- NaGaSi2O6 [C2/c], Sb substituting for Si, 25% Sb: PBEsol+D3(BJ) theoretical widest DOS gap near the Fermi level EF 1.884 eV, theoretical HOMO-LUMO gap 0.000 eV
- Al2S3 [Cc, No. 9], iodine dopant on a sulfur site (site 3 of 3), 1/18 substitution: r²SCAN theoretical widest DOS gap near the Fermi level EF 2.120 eV, theoretical HOMO-LUMO gap 0.635 eV [measured: undoped Al2S3 (α, P61): band gap = 4.1 eV (300 K)]
- monoclinic InGaO3 [C2/m]: r²SCAN0 theoretical widest DOS gap near the Fermi level EF 4.576 eV, theoretical HOMO-LUMO gap 4.576 eV [measured: band gap = 3.3 eV (β-Ga2O3 type, approximate)]
- ordered W0.5Mo0.5O3 [P4cc, No. 103], vanadium dopant on a molybdenum site, 1/4 substitution: PBEsol (remark: doubtful: the cells may differ in a second way, such as a distortion that only some of them made, so their differences needn't come from the stated change) theoretical widest DOS gap near the Fermi level EF 0.269 eV